DFT results

bare CoSi2(111), ending in a Si-Co-Si trilayer, surface Co atom (bonded to 7 Si, and to Hf of the adsorbate; 0.6 Å below the adsorbate-free surface's top heavy atom; one of 3 alike) beside reacted HfCl4 (split into Cl3Hf (on Co and Si) and Cl (on Co and Si)), coverage 0.91 per nm²; r2SCAN ΔSCF on r2SCAN+rVV10 geometries (remark: its lab check passed, but had no case like this; its calibration, in a metal, may not carry over; other products may be lower); Fermi-referenced Co 2p3/2 XPS binding energy calibrated to a single measured peak: 778.43 eV